DFT results

At the r2SCAN, quasi-harmonic to first order level, ScAlGe (space group Cmcm) shows a c-axis CTE at 300 K (r2SCAN) of 12.2 10⁻⁶/K.